Simulation summary

crystal  symmetry  case  method  migration barrier for Cl by vacancies, by a learned potential [eV]  migration barrier for Cl by vacancies in all three directions, by a learned potential [eV]
strontium calcium chloride (SrCa2Cl6)  Immm, orthorhombic  ion: Cl, by: vacancy  the learned potential PET-MAD (on structures that it relaxed and DFT didn't)  0.10  0.21